DFT results

We ran rev-vdW-DF2 on the decomposition of surface-bound RuCl2(CO)3 to surface-bound RuCl(CO)3 and Cl on Ru(0001) already carrying 3.9 Cl adatoms per nm² (slab cell with a surface area of 1.02 nm²) (remark: this method missed its lab check on clean surfaces' barriers; the layer rearranges into a higher form than its reference, and a lower one may exist) and found that its activation barrier relative to the adsorbed reactant is 0.17 eV. When H abstraction from the hfac ligand, Ir(hfac)(CO)2* → Ir(CF3C(O)CC(CF3)O)(CO)2* + H*, on CH3-covered Ir(211) (5.5 nm⁻²) (1.82 nm² cell, hfac: hexafluoroacetylacetonate) is calculated with optB88-vdW//rev-vdW-DF2 (remark: the same calculation in rev-vdW-DF2 missed its lab check on clean surfaces' barriers), the activation barrier relative to the adsorbed reactant is 0.79 eV, the apparent activation energy relative to the gas-phase reactant is -1.92 eV and the difference in gas-referenced transition-state energy between the covered and clean surfaces (covered − clean) is 0.57 eV. When the reaction Rh(CH2CHCHCH2)(Cp)* → Rh(cyclo[CCHCHCHCH])(CH2CHCHCH2)* + H* on Rh(111) precovered with 7.6 CO per nm² (slab cell with a surface area of 1.57 nm²) is calculated with RPBE//rev-vdW-DF2 (remark: an adsorbate's ring lies on the surface, and has nearly left its metal; the barrier may be too low, as DFT didn't follow the whole path; the reactant is unbound in this method, so this means little), the activation barrier relative to the adsorbed reactant is 0.75 eV. When the Al(CH3)2Cl* → Al(CH3)2* + Cl* step on a η2-CuAl(001) slab with Al/Cu termination, Miller indices referred to axes b < c < a is calculated with optB88-vdW//rev-vdW-DF2 (remark: the same calculation in rev-vdW-DF2 missed its lab check), the activation barrier relative to the adsorbed reactant is 0.44 eV and the apparent activation energy relative to the gas-phase reactant is -1.21 eV. We ran optB88-vdW//rev-vdW-DF2 on the reaction Mo(CH2CHCH2)Cp(CO)2* → Mo(CH2CCH2)Cp(CO)2* + H* on Mo(321) precovered with 10.8 O per nm² (slab cell with a surface area of 1.67 nm²) (remark: the same calculation in rev-vdW-DF2 missed its lab check on clean surfaces' barriers; an adsorbed state may be short-lived; it may split as it lands) and found that its activation barrier relative to the adsorbed reactant is 1.32 eV.